First-principles data

AmZn3P3 (Cmcm); r2SCAN meta-GGA; E_f -0.64 eV atom⁻¹
Co1 Ni1 Sc2 (Fm3̄m, #225); r2SCAN meta-GGA; shortest Sc–Co bond length 2.73 Å; shortest Sc–Ni bond length 2.73 Å